DFT results

At the HSE level, Pb3Cu2Zn2P4 (space group P-3m1, no. 164) (remark: doubtful: it includes the strain energy of another functional's geometry) shows a formation energy from the elements of -0.09 eV atom⁻¹.
At the GGA-PBEsol level, La3Pd4Hg4 (space group Immm, no. 71) shows a D(E) averaged from about 0.4 eV below to about 0.4 eV above EF of 0.544 states/eV per atom, a Voigt–Reuss–Hill shear modulus of 19.50 GPa, an aggregate Young's modulus Y (VRH) of 54.64 GPa, a Poisson's ratio from the Hill-averaged bulk and shear moduli of 0.401, a polycrystalline longitudinal elastic wave velocity vl of 3.268 km/s and a polycrystalline shear wave velocity of 1.328 km/s.
According to PBEsol0, Fe7Sn7F34 (space group C2/m, no. 12) (at the lattice parameters of Fe7Pb7F34) (remark: doubtful: the cell isn't fully relaxed) has a magnetization M of 0.71 μB per atom.
At the MACE-MPA-0 (machine-learned potential) level, Cs2Ba2PAs (space group P4mm, no. 99) shows a mean atomic volume of 44.2 A^3/atom.
According to HSE, Ca2TaSnO6 (space group R3) has a calculated bandgap energy of 0.00 eV.
At the rVV10 level, C10H4N2S2 (space group P21/c, no. 14) shows a calculated bandgap energy of 1.73 eV.
According to GGA-PBEsol, Rb2CdSnTe4 (space group I-42m, no. 121) has a mean atomic volume of 35.0 A^3/atom.
At the HSE level, MgCd3Se3Te (space group Pmm2, no. 25) shows a D(E) averaged from about 0.2 eV below to about 0.2 eV above EF of 0.035 states/eV per atom.